## monoclinic hafnium(IV) oxide, indium–niobium defect pair (In(Hf)–Nb(Hf))
DFT-r2SCAN results
binding energy for (In(Hf)-Nb(Hf))^{×} formed from In(Hf)′ + Nb(Hf)^{•} (energy cost of separating the pair): 0.31 eV
binding energy for (In(Hf)-Nb(Hf))′ formed from In(Hf)′ + Nb(Hf)^{×} (energy cost of separating the pair): 0.08 eV
binding energy for (In(Hf)-Nb(Hf))′′ formed from In(Hf)′ + Nb(Hf)′ (energy cost of separating the pair): -0.20 eV

## monoclinic zirconium(IV) oxide, carbon–tantalum defect pair (C(O)–Ta(Zr))
PBE0 results
binding energy for (C(O)-Ta(Zr))′ formed from C(O)′′ + Ta(Zr)^{•} (energy cost of separating the pair): 1.05 eV

## HfZrO4 (space group Pc), Sc on Hf's site next to W on Hf's site, an ordered alloy
DFT-r2SCAN results
binding energy for (Sc(Hf)-W(Hf))^{••} formed from Sc(Hf)^{×} + W(Hf)^{••} (energy cost of separating the pair): 0.16 eV
binding energy for (Sc(Hf)-W(Hf))^{•} formed from Sc(Hf)′ + W(Hf)^{••} (energy cost of separating the pair): 0.41 eV
binding energy for (Sc(Hf)-W(Hf))^{×} formed from Sc(Hf)′ + W(Hf)^{•} (energy cost of separating the pair): 0.22 eV
binding energy for (Sc(Hf)-W(Hf))′ formed from Sc(Hf)′ + W(Hf)^{×} (energy cost of separating the pair): 0.03 eV
binding energy for (Sc(Hf)-W(Hf))′′ formed from Sc(Hf)′ + W(Hf)′ (energy cost of separating the pair): -0.07 eV

## α-aluminum(III) oxide, carbon–carbon defect pair (C(Al)–C(Al))
DFT-r2SCAN results
remark: C_Al–C_Al(-4) may not be converged; the host may rearrange around C_Al(-3)
binding energy for (C(Al)-C(Al))′′′′ formed from C(Al)′′′ + C(Al)′ (energy cost of separating the pair): 4.53 eV